Task: estimate the r2SCAN+rVV10 result for Ni2RhLa2 in No. 71.
Answer: DOS within ~0.2 eV of EF 0.792 states/eV per atom

Q: What does DFT-LDA give for Sc2Te in No. 139?
A: The DOS within ~0.2 eV of EF is 0.907 states/eV per atom.

Task: estimate the r2SCAN meta-GGA result for Y3ZnC in No. 221 (remark: doubtful: the average over energy may be far from the value at the Fermi level itself, and can even change the other way).
Answer: DOS within ~0.2 eV of EF 1.289 states/eV per atom

Q: What does HSE06 hybrid DFT give for SrNi2Si2N in I4/mmm (+3% uniaxial strain along [100])?
A: The DOS within ~0.2 eV of EF is 0.238 states/eV per atom, the energy difference ΔE with respect to the unstrained lattice is 3.811 meV atom⁻¹ and the uniaxial stress (tension positive) is 3.056 GPa.

Task: estimate the HSEsol result for Pt4Ti3 in No. 139 (+1.6% uniaxial strain along [100]).
Answer: DOS within ~0.2 eV of EF 0.490 states/eV per atom, energy difference ΔE with respect to the unstrained lattice 1.388 meV atom⁻¹ and uniaxial stress (tension positive) 1.792 GPa

Task: estimate the r2SCAN+SOC result for InAgHf in No. 194.
Answer: DOS within ~0.2 eV of EF 0.687 states/eV per atom

Task: estimate the mBEEF result for Sc2NbZn in P4/mmm (on the lattice of Sc2ZrZn).
Answer: DOS within ~0.2 eV of EF 0.876 states/eV per atom and mean carrier speed at the Fermi energy 3.232 10⁵ m/s

Task: estimate the HSE06 hybrid DFT result for Ba2As in Fm-3m.
Answer: DOS within ~0.2 eV of EF 0.455 states/eV per atom and mean carrier speed at the Fermi energy 5.406 10⁵ m/s